In2Se5 in Cc by r2SCAN with spin–orbit coupling -> intrinsic carrier concentration at 900 K 1.6e+16 cm^-3
In2Te3 (indium telluride) in #44 by r2SCAN with spin–orbit coupling (remark: The undoped crystal's own electrons and holes change the coefficient by 10 μV/K or more up to 10¹⁸ per cm³ at 600 K and up to 10¹⁹ at 900 K, and the second set's often at heavier doping and lower temperature too. Those values, of which some even have their sign reversed, hang on the gap, and on giving electrons and holes the same relaxation time. r2SCAN usually makes a gap too narrow. HSE06 gives these bands a gap of 0.86 eV) -> intrinsic carrier concentration at 300 K 1.1e+14 cm^-3, intrinsic carrier concentration at 600 K 9.4e+16 cm^-3, intrinsic carrier concentration at 900 K 1.5e+18 cm^-3